Calculated properties

Calculations on AlInCu2SeS3 [P1, No. 1] with HSE06 hybrid DFT yield a computed energy band gap of 1.93 eV.

Calculations on the (110) surface of Pd8Fe [I4/mmm, No. 139] with r2SCAN meta-GGA yield a specific surface energy of 1.67 J/m2.